Within r2SCAN, cubic MnZrF6 [Fm-3m] (+1% biaxial strain in the (001) plane, other dimensions held) is found to have a net magnetic moment μ of 0.6 μB per atom.
Within r2SCAN, stannite CdCu2GeSe4 [I-42m] is found to have a unit-cell parameter a of 5.774 Å, a cell length c of 11.08 Å, a calculated density of 5.646 g cm⁻³, a mean nearest-neighbor separation of 2.440 Å, a min. Se–1NN distance of 2.407 Å and a longest center-to-vertex distance in the Se coordination polyhedron of 2.662 Å. In experiments on CdCu2GeSe4 (I-42m), a = 5.748, c = 11.053 Å (α, stannite type) and the density is 5.707 g/cm³ (stannite, 300 K, X-ray).
Within PET-OMAD-S+D3(BJ) (machine-learned potential), Li2Nb2Se3S [P3m1] (+1.5% uniaxial strain along [11-20]) is found to have a total energy per atom referenced to zero strain of 1.482 meV/atom and a uniaxial normal stress (compression negative) of 1.967 GPa.
Within r2SCAN, Ag2CdZr [I-4m2] is found to have a volume per atom of 19 Å³ per atom.